monoclinic HfO2 (P21/c), Ca on Hf's site next to F on O's site by hybrid DFT (HSE06) (remark: the host may rearrange around Ca_Hf–F_O(+1); the host may rearrange around Ca_Hf(0)) => binding energy for (Ca_{Hf}–F_{O})• from Ca_{Hf}× + F_{O}• (energy cost of separating the pair) 0.47 eV
Cd3 Sb3 Tl2 (C2/m, No. 12), (201̄) surface, outermost layer Tl, subsurface Cd, from the bulk band edges by r2SCAN+rVV10 => E_vac − E_VBM 4.22 eV
epsilon-tantalum(III) nitride (P6̄2m, No. 189), dilute O_{N} center by DFT (r2SCAN) (remark: with a chemical potential of -2.33 eV for the replaced atom) => solution energy relative to the elemental solute -2.97 eV
BAs, Zn migration by the interstitial mechanism, zinc-blende, charge 0 by DFT (r2SCAN) (remark: In r2SCAN a form with the displaced host atom further from the guest, or the host further rearranged, lies up to 0.3 eV below the lowest compact form; this method missed its lab check) => E_mig for diffusion in three dimensions 0.76 eV
vanadyl arsenate (Pnma, No. 62), (001) surface, outermost layer 2 O (out of VO₂), subsurface V (out of VO₂), O, As, 4 O, As, O, VO₂ and VO₂, from the bulk band edges by DFT (r2SCAN) => electron affinity χ 5.75 eV
La2RhN3 (Immm), (001) surface, ending in N over La by DFT (r2SCAN) => direction-averaged surface stress (tensile positive) 3.9 N/m
F3 Nb2 O3 (R3̄m, No. 166), (0001) surface, outermost layer a half layer of F, subsurface Nb by DFT (r2SCAN) => specific surface energy 0.70 J m⁻²
Sc4AsS3 (I4/mmm), (101) surface, ending in half a plane of ScS over ScS and ScAs by DFT (r2SCAN) => direction-averaged surface stress (tensile positive) 1.1 N/m
ordered Ba0.5Sr0.5AgTeF (#99), thulium atom occupying a silver lattice site, in the growth that favours it most by r2SCAN with HSE06 band edges => formation energy at the VBM for charge state +2 1.49 eV, formation energy at the VBM for charge state 0 4.81 eV, formation energy at the VBM for charge state -1 6.97 eV, formation energy at the VBM for charge state -2 9.07 eV, formation energy at the VBM for charge state -3 11.85 eV, formation energy at the VBM for charge state -4 14.53 eV
Mg₀.₆₂₅Cd₀.₃₇₅GeAs₂ (I4̄2d, No. 122), random mixed crystal by hybrid DFT (HSE06) => calculated band-gap bowing 0.05 eV
ScRh4In3 (I4/mmm), (001) surface, ending in half a plane of In over 2 Rh by DFT (r2SCAN) => specific surface energy 1.68 J m⁻²
diberyllium carbide (Fm3̄m, No. 225), (331) surface, outermost layer Be, subsurface C, from the bulk band edges by DFT (r2SCAN) => electron affinity χ 2.78 eV
CdInSbTe (R3m), (10-11) surface, ending in Te over In and, on the other side, ending in Cd over Sb by r2SCAN+rVV10 => surface energy averaged over both terminations 0.63 J m⁻², azimuthally averaged mean surface stress (tensile > 0) 0.2 N/m
Au1 Cu4 Dy1 (F4̄3m, No. 216), (111) surface, outermost layer Au, subsurface Cu and, on the other side, outermost layer 3 Cu, subsurface Dy by DFT (r2SCAN) => surface energy averaged over both terminations 1.53 J m⁻², azimuthally averaged mean surface stress (tensile > 0) 0.8 N/m
stibnite Sb2S3 (Pnma), Cl on S's site, site 4c at 0.38 0.25 0.56 by r2SCAN+rVV10 with HSE06 band edges => (+1/-1) CTL above the VBM 1.41 eV, (+1/-1) CTL below the CBM 0.42 eV
β-AgCuPO₄, (102) surface, outermost layer AgO, subsurface a half layer of O, a half layer of O, P, Cu, PO and 2 O, from the bulk band edges by DFT (r2SCAN) => E_vac − E_VBM 6.96 eV
Hg1 Sn1 Yb1 (P6₃mc, No. 186), (112̄0) surface, outermost layer Hg1 Sn1 Yb1, subsurface Hg1 Sn1 Yb1 by DFT (r2SCAN) => E_vac − EF 3.94 eV
lithium aluminum amide (P2₁/c, No. 14), Mg_{Li} center, chemical potentials set by the host's decomposition products by r2SCAN+rVV10 with HSE06 band edges (remark: further charges may be stable) => formation energy at the VBM for charge state +1 -2.60 eV
cadmium(II) telluride, P_{Te}-P_{Te} pair by hybrid DFT (HSE06) (remark: the host may rearrange around P_Te(+1)) => binding energy for EF at the VBM (energy cost of separating the pair) 0.97 eV
silver indium disulfide (R3̄m, No. 166), V_{S} center, in the growth limit that most favours this defect by r2SCAN with HSE06 band edges (remark: further charges may be stable) => formation energy with the Fermi level at midgap 0.82 eV
La2 Mg1 Se5 Zn1 (Cmc2₁, No. 36), (010) surface, outermost layer Se, subsurface Se, from the bulk band edges by hybrid DFT (HSE06) => E_vac − E_VBM 6.20 eV
In6 O12 W1 (R3̄, No. 148), (0001) surface, outermost layer 3 O, subsurface 3 O and 3 In, from the bulk band edges by hybrid DFT (HSE06) => E_vac − E_VBM 8.06 eV
NiAs-type nickel monotelluride (P6₃/mmc, No. 194), (101̄1) surface, outermost layer a half layer of Ni, subsurface Te by DFT (r2SCAN) => direction-averaged surface stress (tensile positive) 2.4 N/m
ZrN₀.₅C₀.₅ (Fm3̄m, No. 225), random mixed crystal by DFT (r2SCAN) => heat of formation -1.52 eV/atom